DFT results

N in place of one Rh atom 5.2 Å below the Rh(110) surface, N relaxes off the site by BEEF-vdW on rescaled rev-vdW-DF2 geometries (remark: the same calculation in rev-vdW-DF2 missed its lab check on pure metals) → energy change on replacing one rhodium atom with nitrogen drawn from gaseous NH3 less 3/2 H2, the removed atom going to solid rhodium 3.42 eV
Si-terminated tetragonal MoSi2(112) surface with one Si atom at 0.5 Å depth replaced by Al by r2SCAN+rVV10 on rescaled rev-vdW-DF2 geometries (remark: the same calculation in rev-vdW-DF2 missed its lab check on pure metals) → substitution energy of Al for Si relative to bulk Al and bulk Si -0.03 eV, impurity segregation energy, E(this site) − E(same site type 4.4 Å deep) -0.15 eV
indium incorporated at one Si lattice site 0.6 Å beneath the Si-terminated (111) surface of TiSi2 (C54), a < b < c setting by rev-vdW-DF2 (remark: this method missed its lab check on pure metals; the clean surface is partly reconstructed) → energy change on replacing one silicon atom with indium drawn from gaseous InH3 less 3/2 H2, the removed atom going to solid silicon -1.68 eV, impurity segregation energy, E(this site) − E(same site type 4.4 Å deep) -1.23 eV
In in place of one Ir atom 3.8 Å below the Ir(100) surface by rev-vdW-DF2 (remark: this method missed its lab check on pure metals; the real surface reconstructs, unlike this one) → energy change on replacing one iridium atom with indium drawn from gaseous InH3 less 3/2 H2, the removed atom going to solid iridium -1.43 eV
one Ti dopant at a first-layer Ru lattice site of the Ru(0001) slab by RPBE on rescaled rev-vdW-DF2 geometries (remark: the same calculation in rev-vdW-DF2 missed its lab check on pure metals) → substitution energy of Ti for Ru relative to bulk Ti and bulk Ru -1.33 eV, impurity segregation energy, E(this site) − E(same site type 4.2 Å deep) -0.40 eV
single F_Mo defect on a site 4.0 Å under the stepped (321) surface of Mo, F moves off-site on relaxation by RPBE on rescaled rev-vdW-DF2 geometries (remark: the same calculation in rev-vdW-DF2 missed its lab check on pure metals) → substitution energy of F for Mo (F referenced to gas-phase HF minus ½ H2, Mo to solid Mo) 4.05 eV
Zn in place of one Ni atom 0.1 Å below the Ni/Si-terminated NiSi(010) surface, axes b < a < c, Zn relaxes off the site by rev-vdW-DF2 (remark: this method missed its lab check on pure metals) → substitution energy of Zn for Ni relative to solid Zn and ferromagnetic bulk Ni 0.52 eV, impurity segregation energy, E(this site) − E(same site type 5.0 Å deep) -1.55 eV